amorphous In-Zn-O with In:Zn = 1:5, O atom (bonded to 1 In and 2 Zn; 2.93 Å from the defect) at interstitial H (charge -1; as H on metal; nearest metals Zn at 1.7 Å, Zn at 1.7 Å, Zn at 2.1 Å, Zn at 2.6 Å and In at 3.1 Å) / HSE06 on r2SCAN geometries (remark: such values missed their lab check; a learned potential made the glass; usually not the lowest form at this charge) / ¹⁷O quadrupole coupling C_Q (eQV_zz/h) 4.39 MHz
(0001) face of AlN with three quarters of its outermost aluminum atoms bound to OH and the remainder to H₂O, surface O atom (bonded to 2 H and Al; donating 2 H bonds to O; level with the adsorbate-free surface's top heavy atom; O-Al 1.79 Å) beside reacted acetic acid (split into C2H3O2 (on Al) and H (on O)), coverage 1.00 per nm² / r2SCAN ΔSCF on r2SCAN+rVV10 geometries (remark: its lab check passed, but had no case like this; the slab has an unscreened polarization field; the surface is metastable, as it has a lower form; the slab's own field lowers the top's lines by roughly 0.55 eV against the substrate's; other products may be lower) / O 1s core-level binding energy (CLBE, from the surface's pre-adsorption vacuum level, aligned to one measured peak) 537.14 eV
reaction Sc(Me-amd)Cp2* + H* → Sc(Me-amd)(Cp)* + CpH* on Al/Sc-terminated Al3Sc(111) precovered with 6.9 H per nm², 2.03 nm² cell, Me-amd: N,N'-dimethylacetamidinate / rev-vdW-DF2 (remark: this method missed its lab check on clean surfaces' barriers; the layer rearranges into a higher form than its reference, and a lower one may exist; the search may have missed a lower arrangement of the layer; the barrier may be too low, as DFT didn't follow the whole path; DFT didn't follow the whole path; the saddle is mainly another motion than the bond's breaking) / transition-state energy relative to the separately adsorbed reactants 1.58 eV
reaction WF₆* + Zn* → WF₅* + ZnF* on the W(110) surface / harmonic transition-state theory on r2SCAN+rVV10//rev-vdW-DF2 (remark: the same calculation in rev-vdW-DF2 missed its lab check on barriers; an adsorbed state has a lower form, perhaps behind a barrier; only an estimate, as no saddle converged; further bonds break past the saddle) / log₁₀(k_1/s⁻¹), forward step, per site with θ = 1 for each adsorbed reactant, T = 200 °C 11.9 / log₁₀(k_1/s⁻¹), forward step, per site with θ = 1 for each adsorbed reactant, T = 300 °C 11.8 / log₁₀(k_1/s⁻¹), forward step, per site with θ = 1 for each adsorbed reactant, T = 400 °C 11.8
hafnium diboride (P6/mmm, hexagonal), Si dopant on a Hf site / optB86b-vdW on r2SCAN geometries (remark: not checked against measurements; may not be converged with the cell's size) / solution energy of Si relative to bulk Si and bulk Hf 6.15 eV
NH₂/H-terminated GaN(101̄0) (one NH₂ on each surface Ga, one H on each surface N), band of the N-H stretch of weakly hydrogen-bonded NH bonded to three Ga (one mode per cell) at the reacting site before the step N-H* + HfCl4 → N-HfCl3* + HCl, 1.0 nm² cell / r2SCAN+rVV10 / avg. bond length (stretching bonds) 1.027 Å / Cartesian force constant of the bonded pair projected onto the bond axis 37.3 eV/Å² / H···N hydrogen-bond length 2.27 Å
sixfold-coordinated site on ScF₃(100), reaction Sc(Me2amd)3* → Sc vacancy + Sc(Me2amd)3(g) (Me2amd = N,N'-dimethylacetamidinate) at a top Sc atom (originally bonded to 6 F), 1.62 nm² cell / rev-vdW-DF2//r2SCAN+rVV10 (remark: not checked against measurements; a state may be metastable; includes a rearrangement of the surface; the vacancy's form may be peculiar to r2SCAN+rVV10) / ΔE_des of the etch product 3.23 eV
amorphous 5:1:6 indium-gallium-zinc oxide, O atom (bonded to 2 In and 1 Zn; to 3 In and 1 Zn without the defect; 2.70 Å from the defect) at an O vacancy (charge +2; the missing O was bonded to 2 In and 2 Zn; nearest metals Zn at 2.1 Å, In at 2.2 Å, In at 2.3 Å, Zn at 2.4 Å and Zn at 3.2 Å) / LAK on r2SCAN geometries (remark: such values missed their lab check; a learned potential made the glass) / ¹⁷O quadrupole coupling C_Q (eQV_zz/h) 4.04 MHz
Ru at the coincidence interface of Mo(110) with Ru(0001), one solute atom per 1.05 nm², matched at 15:16 surface cells, rotated by 24.7°, Ru strained by 3% and 0.9% / r²SCAN (remark: not checked against measurements; an idealized interface, with no sites tried inside the Ru) / E_seg^FS (solute on the Ru fracture surface vs. substitutional in bulk Mo, negative if bound) 0.64 eV
HfSiO4 (I41/amd), Sb on Hf's site, net spin 1 μB at charge -4 and 0 μB at charge -5 / HSE (remark: one charge is never the lowest (negative U); it has rearranged away from the named sites; an unsure charge correction; such barriers missed their lab check, and real ones can be far lower) / classical barrier to electron trapping by the defect in charge state -4, from configuration-coordinate curves 0.05 eV / nonradiative electron capture barrier in the Marcus approximation, charge state -4 before capture 0.05 eV
underdense amorphous InGaZnO₄ of density 5.53 g/cm³, In atom (neighbours O at 2.07, 2.09, 2.14 and 2.27 Å; H at 1.98 Å; nearest metal Zn at 3.17 Å; 1.98 Å from the defect) at an O vacancy with one H 2.6 Å away (charge -1; as H on metal; the missing O was bonded to 2 In and 1 Zn; the metals nearest to the vacant site are In at 1.5 Å, In at 1.9 Å, Zn at 3.3 Å, Zn at 3.4 Å and Zn at 3.5 Å) / r2SCAN ΔSCF (remark: not checked against measurements; a learned potential made the glass; the structure isn't a minimum in HSE06; metals trap two of the electrons, and in HSE06 such forms are almost never as stable as charge +1; without the cell's charged background, about 0.2 eV higher per unit of positive charge) / ΔBE(In 3d) relative to the In mean in the defect-free film 0.05 eV
amorphous In-Zn-O with In:Zn = 1:2, Zn atom (bonded to 4 O; 3.99 Å from the defect) at interstitial H (charge -1; as H on metal; nearest metals Zn at 1.7 Å, Zn at 2.0 Å, In at 2.0 Å, In at 2.8 Å and Zn at 3.3 Å) / HSE06 on r2SCAN geometries (remark: such values missed their lab check; a learned potential made the glass; it may ionize in a larger cell; usually not the lowest form at this charge; the sign means little, as η is near 1) / ⁶⁷Zn quadrupole coupling constant (C_Q) 19.9 MHz
monoclinic gallium oxide, complex formed by an In dopant on a Ga site and the Ga vacancy, charge -2, spin 1/2, on the Ga site with 4 O at a mean 1.84 Å and the Ga site with 6 O at a mean 2.00 Å, about Cs symmetry, nucleus: Ga with 4 O at 1.83 to 1.87 Å, 3.23 Å from the atom with the most spin, mean of 2 alike / r2SCAN on HSE06 geometries (remark: the isotropic part lacks core polarization; in a test radical the isotropic part was over 25% off the all-electron value) / A_iso(⁶⁹Ga) -3.74 MHz / ⁶⁹Ga anisotropic hyperfine parameter b (A∥ = a + 2b) 0.41 MHz
surface-fluorinated bixbyite In₂O₃(111), 3.4 bridging F nm⁻², recoil ejection of F from the surface, kick along the outward normal to the F atom, which has 3 F-In bonds to the surface and lies 0.32 Å below the highest atom, 1.78 nm² cell at 0 K, one trajectory after a recoil of 6.236 eV / r2SCAN molecular dynamics / change in potential energy ΔU at t = 6.89 fs 0.69 eV / change in potential energy ΔU at t = 14.51 fs 2.04 eV / change in potential energy ΔU at t = 21.87 fs 3.11 eV / change in potential energy ΔU at t = 32.48 fs 4.09 eV / change in potential energy ΔU at t = 45.39 fs 4.65 eV / change in potential energy ΔU at t = 57.8 fs 4.87 eV
substitutional Ge on the Zr site in amorphous Ru₅₀Zr₅₀, mean over sites / r²SCAN (remark: not checked against measurements; a learned potential made the glass; only 1 site gave a value; sites were chosen for an easy hop of the host's atom) / binding energy to a neighboring Zr vacancy (positive = attractive) 0.09 eV / jump barrier into an adjacent zirconium vacancy 0.22 eV
baddeleyite (zirconia), vanadium dopant on a Zr site, charge 0, spin 1/2, about C1 symmetry, nucleus: Zr with 7 O at 2.04 to 2.29 Å, 3.15 Å from the atom with the most spin / HSE (remark: not checked against measurements) / e²qQ/h (⁹¹Zr) -23.7 MHz / quadrupolar asymmetry parameter η_Q 0.02